{"formula": "gas-phase dissociative ionization e⁻ + GeMe2Et → GeMe2⁺ + C2H5 + 2 e⁻", "xc": "CCSD(T)//ωB97X-D3(BJ)", "remark": "not checked against measurements", "minimum energy thermochemically required for the reaction at 0 K [eV]": 9.88}
{"formula": "electron-impact fragmentation of CF3CF2CH3 gas into a rearranged CF3CF2CH2⁺ cation and the atomic anion H⁻", "case": "parent molecule: 1,1,1,2,2-pentafluoropropane", "xc": "r²SCAN-D4//ωB97X-D3(BJ)", "remark": "not checked against measurements", "minimum energy thermochemically required for the reaction at 0 K [eV]": 11.72}
{"formula": "gas-phase ion-pair formation e⁻ + [LiH]2 → LiH⁺ (as loosely held pieces) + LiH⁻ + e⁻", "xc": "CCSD(T)//ωB97X-D3(BJ)", "remark": "not checked against measurements", "minimum energy thermochemically required for the reaction at 0 K [eV]": 9.36}
{"formula": "gas-phase dissociative electron attachment e⁻ + ZrCl3(SMe) → ZrCl2(SMe)⁻ (rearranged) + Cl", "xc": "B2GP-PLYP-D3(BJ)//ωB97X-D3(BJ)", "remark": "not checked against measurements; a ground state's spin is unsure", "minimum energy thermochemically required for the reaction at 0 K [eV]": 3.81}
{"formula": "reaction WO2Br2(g) + e⁻ → WO2Br⁺(g) + Br⁻(g) + e⁻", "xc": "CCSD(T)//ωB97X-D3(BJ)", "remark": "not checked against measurements; some of this molecule's thresholds have a large triples correction", "minimum energy thermochemically required for the reaction at 0 K [eV]": 9.94}
{"formula": "the gas-phase dissociative ionization e⁻ + AsO2(OH) → AsO(OH)⁺ + O + 2 e⁻", "xc": "ωB97M-V//ωB97X-D3(BJ)", "remark": "not checked against measurements; unsure, as CCSD(T) disagrees", "minimum energy thermochemically required for the reaction at 0 K [eV]": 13.19}
{"formula": "gas-phase dissociative ionization e⁻ + SnMe3(CH2Ph) → SnMe2(CH2Ph)⁺ + CH3 + 2 e⁻", "xc": "r²SCAN-D4//ωB97X-D3(BJ)", "remark": "not checked against measurements", "minimum energy thermochemically required for the reaction at 0 K [eV]": 8.74}
{"formula": "gas-phase DEA reaction SbHF + e⁻ → SbH⁻ + F", "xc": "CCSD(T)//ωB97X-D3(BJ)", "remark": "not checked against measurements", "minimum energy thermochemically required for the reaction at 0 K [eV]": 2.97}
{"formula": "gas-phase ion-pair formation e⁻ + SnCl2(SMe2) → SnCl2⁻ + Me2S⁺ + e⁻", "xc": "ωB97M-V//ωB97X-D3(BJ)", "remark": "not checked against measurements", "minimum energy thermochemically required for the reaction at 0 K [eV]": 7.82}
{"formula": "gas-phase dissociative ionization e⁻ + TiMeF → TiMe + F⁺ + 2 e⁻", "xc": "r²SCAN-D4//ωB97X-D3(BJ)", "remark": "not checked against measurements", "minimum energy thermochemically required for the reaction at 0 K [eV]": 23.92}
{"formula": "gas-phase dissociative electron attachment e⁻ + CoCp(CO)(PH3) → Co(CO)(PH3)⁻ + Cp", "xc": "B2GP-PLYP-D3(BJ)//ωB97X-D3(BJ)", "remark": "not checked against measurements; the double hybrid and the other functionals disagree; a ground state's spin is unsure; an electronic state is unsure; a structure keeps a stray imaginary mode", "minimum energy thermochemically required for the reaction at 0 K [eV]": 5.01}
{"formula": "gas-phase dissociative electron attachment e⁻ + ZnEt(SH) → ZnEt + SH⁻", "xc": "r²SCAN-D4//ωB97X-D3(BJ)", "remark": "not checked against measurements", "minimum energy thermochemically required for the reaction at 0 K [eV]": 1.38}